Computed values

Calculations on Fe3TlTe3 [P63/m] (+1.6% uniaxial strain along [0001]) with PBE yield a DOS within ~0.4 eV of EF of 0.641 states/eV per atom, a spin polarisation near the Fermi level of 36.68 %, a maximum local spin moment of 2.184 μB, a strain energy of 1.056 meV/atom and a σ (uniaxial, tension positive) of 1.040 GPa.
With PBE, we obtain for Re4Se3Te5 [Pm] a DOS within ~0.4 eV of EF of 0.318 states/eV per atom.